First-principles data

* monoclinic ZrO2, C–N complex (C_O–N_O), charge 0, spin 1/2, on the O site with 4 Zr at a mean 2.21 Å and the O site with 3 Zr at a mean 2.09 Å, about C1 symmetry, nucleus: O with 3 Zr at 2.06 to 2.14 Å, 4.95 Å from the atom with the most spin: PBEsol on HSE06 geometries (remark: this charge is never the stable one) ¹⁷O A_iso -10.2 MHz, anisotropic ¹⁷O hyperfine coupling constant b (A∥ = a + 2b) -1.65 MHz, oxygen-17 quadrupole coupling constant (QCC) -0.83 MHz, local spin population from Voronoi analysis 0.011 electrons
* alpha-Al2O3 [R-3c, rhombohedral], C–La complex (C_Al–La_Al), charge +2, spin 1/2, about C1 symmetry, nucleus: O with 2 Al at 1.83 to 1.85 Å, 1 O at 2.08 Å and 1 La at 2.14 Å, with the most spin: r2SCAN on HSE06 geometries (remark: in a test radical the isotropic part was over 25% off the all-electron value) ¹⁷O A_iso -110 MHz, anisotropic ¹⁷O hyperfine coupling constant b (A∥ = a + 2b) -79.1 MHz
* beta-Ga2O3 [C2/m, monoclinic], Ca–vacancy complex (Ca_Ga–Vac_Ga), charge -1, spin 1/2, on the Ga site with 4 O at a mean 1.84 Å and the Ga site with 6 O at a mean 2.00 Å, about C1 symmetry, nucleus: O with 1 O at 1.30 Å, 1 Ga at 2.18 Å and 1 Ca at 2.37 Å, with the most spin: DD-PBE0 on HSE06 geometries ¹⁷O A_iso -48.3 MHz, anisotropic ¹⁷O hyperfine coupling constant b (A∥ = a + 2b) -86.2 MHz, local spin population from Voronoi analysis 0.494 electrons
* monoclinic HfO2 [P21/c], In on Hf's site next to interstitial Li, charge -1, spin 1/2, about C1 symmetry, nucleus: O with 4 Hf at 2.12 to 2.28 Å, 2.14 Å from the atom with the most spin: DFT-HSE06 (remark: this charge is never the stable one) ¹⁷O A_iso -0.70 MHz, anisotropic ¹⁷O hyperfine coupling constant b (A∥ = a + 2b) -6.84 MHz, oxygen-17 quadrupole coupling constant (QCC) -0.51 MHz, electric field gradient asymmetry parameter 0.29, local spin population from Voronoi analysis 0.085 electrons, p-orbital spin population in the atom's PAW sphere 0.017 electrons
* rutile GeO2, Sc atom occupying a Ge lattice site, charge 0, spin 1/2, about Cs symmetry, nucleus: O with 3 Ge at 1.87 to 1.92 Å, 2.55 Å from the atom with the most spin, mean of 2 alike: DD-PBE0 on HSE06 geometries ¹⁷O A_iso -3.37 MHz, anisotropic ¹⁷O hyperfine coupling constant b (A∥ = a + 2b) -6.39 MHz, oxygen-17 quadrupole coupling constant (QCC) 7.42 MHz, local spin population from Voronoi analysis 0.032 electrons
* low quartz (SiO2), N–Zr complex (N_O–Zr_Si), charge +2, spin 1/2, about C1 symmetry, nucleus: O with 1 N at 1.32 Å, 1 Si at 1.74 Å and 1 Zr at 2.89 Å, 1.32 Å from the atom with the most spin: DFT-HSE06 ¹⁷O A_iso -33.4 MHz, anisotropic ¹⁷O hyperfine coupling constant b (A∥ = a + 2b) -52.4 MHz, oxygen-17 quadrupole coupling constant (QCC) -12.7 MHz, electric field gradient asymmetry parameter 0.57, local spin population from Voronoi analysis 0.286 electrons, local s-channel spin population (PAW-sphere projection) 0.006 electrons
* wurtzite AlN [P6_3mc, hexagonal], Hf–O complex (Hf_Al–O_N), charge -1, spin 1/2, about Cs symmetry, nucleus: O with 3 Al at 1.78 to 1.94 Å and 1 Hf at 2.08 Å, part of the defect, 2.08 Å from the atom with the most spin: DFT-HSE06 ¹⁷O A_iso 3.96 MHz, anisotropic ¹⁷O hyperfine coupling constant b (A∥ = a + 2b) -3.42 MHz, oxygen-17 quadrupole coupling constant (QCC) 2.63 MHz, electric field gradient asymmetry parameter 0.79, local spin population from Voronoi analysis 0.021 electrons, p-orbital spin population in the atom's PAW sphere 0.007 electrons
* rutile TiO2 [P42/mnm], Mn on Ti's site, charge -1, spin 2, about D2h symmetry, nucleus: O with 3 Ti at 1.95 Å, 4.55 Å from the atom with the most spin, mean of 2 alike: r2SCAN on HSE06 geometries (remark: in a test radical the isotropic part was over 25% off the all-electron value) ¹⁷O A_iso -0.26 MHz, anisotropic ¹⁷O hyperfine coupling constant b (A∥ = a + 2b) -0.22 MHz
* hexagonal La2O3, Zr atom occupying a La lattice site, charge 0, spin 1/2, about Cs symmetry, nucleus: O with 1 Zr at 2.15 Å and 3 La at 2.32 to 2.37 Å, 2.15 Å from the atom with the most spin: r2SCAN on HSE06 geometries (remark: this charge is never the stable one; in a test radical the isotropic part was over 25% off the all-electron value) ¹⁷O A_iso -8.80 MHz, anisotropic ¹⁷O hyperfine coupling constant b (A∥ = a + 2b) -6.08 MHz
* cubic Y2O3 [Ia-3, cubic], Ca–F complex (Ca_Y–F_O), charge +1, spin 1/2, on the Y site with 6 O at a mean 2.28 Å, about C1 symmetry, nucleus: O with 4 Y at 2.22 to 2.38 Å, 2.97 Å from the atom with the most spin: PBEsol on HSE06 geometries ¹⁷O A_iso -5.45 MHz, anisotropic ¹⁷O hyperfine coupling constant b (A∥ = a + 2b) -12.6 MHz, oxygen-17 quadrupole coupling constant (QCC) 1.26 MHz, local spin population from Voronoi analysis 0.082 electrons
* rutile SnO2 [P4_2/mnm, tetragonal], In–In complex (In_Sn–In_Sn), charge +1, spin 3/2, about C1 symmetry, nucleus: O with 2 Sn at 2.16 to 2.18 Å and 1 In at 2.30 Å, 3.37 Å from the atom with the most spin: DD-PBE0 on HSE06 geometries (remark: a lower, rearranged state exists; a state with opposed spins is lower; the ground state is unsure) ¹⁷O A_iso -16.9 MHz, anisotropic ¹⁷O hyperfine coupling constant b (A∥ = a + 2b) -43.9 MHz, oxygen-17 quadrupole coupling constant (QCC) -13.6 MHz, local spin population from Voronoi analysis 0.900 electrons
* HfZrO4 [Pc], Sr on Hf's site next to a vacancy of O, polar orthorhombic phase, Hf and Zr in alternate (001) planes, charge +1, spin 1/2, on the O site with 2 Hf and 1 Zr at a mean 2.11 Å, about C1 symmetry, nucleus: O with 2 Zr at 2.07 to 2.09 Å, 1 O at 2.20 Å, 1 Sr at 2.65 Å and 1 Hf at 2.83 Å, with the most spin: DFT-HSE06 (remark: this charge is never the stable one) ¹⁷O A_iso -52.2 MHz, anisotropic ¹⁷O hyperfine coupling constant b (A∥ = a + 2b) -77.2 MHz, oxygen-17 quadrupole coupling constant (QCC) -8.31 MHz, electric field gradient asymmetry parameter 0.30, local spin population from Voronoi analysis 0.487 electrons, local s-channel spin population (PAW-sphere projection) 0.010 electrons